the reaction BH2N(C(CH3)(NCH3))(CH3)* → Me-amd* + BH2* on Ru(10-11), Me-amd: N,N'-dimethylacetamidinate; rev-vdW-DF2 (remark: this method missed its lab check; a lower, chelated state may have been missed); activation barrier relative to the adsorbed reactant: 1.13 eV
CCHCHCHC* → CHCHC* + CHC* on the Al/Cu-terminated θ-CuAl2(101) surface; r2SCAN+rVV10//rev-vdW-DF2 (remark: the same calculation in rev-vdW-DF2 missed its lab check; the barrier may be too low, as DFT didn't follow the whole path); activation barrier relative to the adsorbed reactant: 1.31 eV
the reaction RhCl(PF3)2* → RhCl(PF3)* + PF3* on Rh(111) precovered with 10.2 O per nm², 1.57 nm² cell; RPBE//rev-vdW-DF2 (remark: the barrier may be too high, as the path starts above the reactants' lowest state); activation barrier relative to the adsorbed reactant: 1.56 eV; transition-state energy relative to the gas-phase reactant: 1.44 eV; change in apparent activation energy relative to the clean surface, both measured from the gas phase: 2.85 eV
the reaction Co(CH3N(CH3)CH2CHN(CH3)CH3)Cl2* → CoCl2* + CH3N(CH3)CH2CHN(CH3)CH3* on Co/Si-terminated CoSi2(110); RPBE//rev-vdW-DF2 (remark: the barrier may be too low, as DFT didn't follow the whole path); activation barrier relative to the adsorbed reactant: 0.25 eV
SiH4(ad) → SiH3(ad) + H(ad) on Cp/Mo(110) (Cp precoverage 2.3 × 10¹⁴ cm⁻²), lateral cell area: 1.75 nm²; rev-vdW-DF2 (remark: this method missed its lab check on clean surfaces' barriers; an adsorbed state may be short-lived; it may split as it lands); activation barrier relative to the adsorbed reactant: 0.01 eV
reaction Ir(EtCp)(chd)* → Ir(chd)* + (EtCp)* on Ir(111) precovered with 7.4 O per nm², 1.61 nm² cell, chd: 1,3-cyclohexadiene; rev-vdW-DF2 (remark: this method missed its lab check on clean surfaces' barriers; includes a transfer of charge that depends on the cell, and is probably overstated; an adsorbed state may be short-lived; only an estimate, as no saddle converged); activation barrier relative to the adsorbed reactant: 0.67 eV
reaction Al(iPr-amd)I* → AlI* + iPr-amd* on Al-terminated Ni2Al3(10-11), iPr-amd: N,N'-diisopropylacetamidinate; r2SCAN+rVV10//rev-vdW-DF2 (remark: the same calculation in rev-vdW-DF2 missed its lab check); activation barrier relative to the adsorbed reactant: 1.70 eV
Ni(CH2CHCH2)2* → Ni(CH2CHCH2)* + CH2CHCH2* on Al-terminated NiAl(100); r2SCAN+rVV10//rev-vdW-DF2 (remark: the same calculation in rev-vdW-DF2 missed its lab check); activation barrier relative to the adsorbed reactant: 0.00 eV; transition-state energy relative to the gas-phase reactant: -3.99 eV